First-principles data

At the HSE06 level, Sr2NiO3Cl (space group P4/nmm) shows a density of states within about 0.4 eV of the Fermi level of 0.134 states/eV per atom, a spin polarisation near the Fermi level of 77.69 % and a largest spin moment on one atom of 1.089 μB.
At the HSE06 level, cubic Ca$_{3}$GeN (space group Pm$\bar{3}$m, cubic) shows a density of states within about 0.4 eV of the Fermi level of 0.549 states/eV per atom.
At the rVV10 level, monoclinic Hf$_{3}$PtS$_{4}$Te$_{4}$ (space group P2/m, monoclinic) shows a density of states within about 0.4 eV of the Fermi level of 0.323 states/eV per atom, a shear modulus (Hill average) of 16.00 GPa, a Young's modulus (Hill average) of 40.11 GPa and a Poisson's ratio (Hill average) of 0.254.
According to r²SCAN, iridium replacing cobalt in cubic Laves phase TaCo$_{2}$ (1 in 16) has a density of states within about 0.4 eV of the Fermi level of 0.998 states/eV per atom, a spin polarisation near the Fermi level of 0.30 %, a net spin moment of the cell of 24.68 μB and a largest spin moment on one atom of 1.604 μB.
At the r²SCAN level, Ti4Co7Ge6 (space group Im-3m) (remark: doubtful: the average over energy may be far from the value at the Fermi level itself, and can even change the other way) shows a density of states within about 0.4 eV of the Fermi level of 0.744 states/eV per atom.
At the r²SCAN+SOC level, neutral silicon on the palladium site (3-fold site) in monoclinic Ru$_{3}$PtPd$_{2}$Si$_{3}$ (ruthenium platinum palladium silicide) (space group Pm, monoclinic) (36-atom cell) (remark: doubtful: the cell, or its vacuum, may be too small for this result) shows a density of states within about 0.4 eV of the Fermi level of 0.599 states/eV per atom.
According to PBEsol, Ga2Al3 (space group R-3m) has a density of states within about 0.4 eV of the Fermi level of 0.368 states/eV per atom.
According to PBEsol, neutral zinc on the germanium site (site 1 of 3) in tetragonal Sr$_{2}$Zn$_{3}$SnGe$_{4}$ (strontium zinc tin germanide) (space group P$\bar{4}$m2, tetragonal) (30-atom cell) has a density of states within about 0.4 eV of the Fermi level of 0.288 states/eV per atom.
At the AM05 level, Y2CoMnO6 (space group P21/c) shows a density of states within about 0.4 eV of the Fermi level of 0.427 states/eV per atom, a spin polarisation near the Fermi level of -74.69 % and a largest spin moment on one atom of 2.762 μB.
According to PBEsol, a neutral vacant copper site in cubic intermetallic Pd$_{7}$Cu (space group Fm$\bar{3}$m, cubic) (32-atom cell) (remark: doubtful) has a density of states within about 0.4 eV of the Fermi level of 1.396 states/eV per atom.
According to vdW-DF2, MgScTiS4 (space group Imma) has a density of states within about 0.4 eV of the Fermi level of 0.428 states/eV per atom, a spin polarisation near the Fermi level of 67.59 % and a largest spin moment on one atom of 0.755 μB.
At the r²SCAN level, carbon replacing nitrogen (next to 3 Hf, 2 N and 3 Ti) in hexagonal HfZrTiN$_{3}$ (hafnium zirconium titanium nitride) (space group P$\bar{6}$m2, hexagonal) (1 in 24) shows a density of states within about 0.4 eV of the Fermi level of 0.272 states/eV per atom.
At the r²SCAN+D3(BJ)-ATM+SOC level, ZrTi3V2C6 (space group C2/m) shows a density of states within about 0.4 eV of the Fermi level of 0.347 states/eV per atom.
According to PBEsol, neutral antimony on the germanium site in trigonal GaGeSb (space group P$\bar{3}$m1, trigonal) (24-atom cell) has a density of states within about 0.4 eV of the Fermi level of 0.176 states/eV per atom.
According to HLE17, neutral germanium on the carbon site in hexagonal Hf$_{4}$C$_{2}$SiGe (space group P$\bar{6}$m2, hexagonal) (32-atom cell) has a density of states within about 0.4 eV of the Fermi level of 0.384 states/eV per atom.
According to SCAN+rVV10, potassium replacing strontium (site 1 of 2) in tetragonal Sr$_{2}$CuO$_{2}$ClBr (space group I4mm, tetragonal) (1 in 10) has a density of states within about 0.4 eV of the Fermi level of 0.153 states/eV per atom.